Crystal; Symmetry; System; Theory; Remark; Result
ScBS3; I-4m2; -; LDA; doubtful; electronic DOS in a window of about ±0.4 eV centered on the Fermi energy 0.185 states/eV per atom
Ge7C; P-43m; -; GGA-PBEsol; -; electronic DOS in a window of about ±0.4 eV centered on the Fermi energy 0.138 states/eV per atom
Ti2MoCN2; P-6m2; P dopant on a N site, 1 in 8; GGA-PBEsol; -; electronic DOS in a window of about ±0.4 eV centered on the Fermi energy 0.570 states/eV per atom
Zr3V; Fm-3m; -; GGA-PBEsol; -; "electronic DOS in a window of about ±0.4 eV centered on the Fermi energy 1.591 states/eV per atom; spin polarization ratio near the Fermi energy -5.39 %; maximum local spin moment 1.739 Bohr magnetons"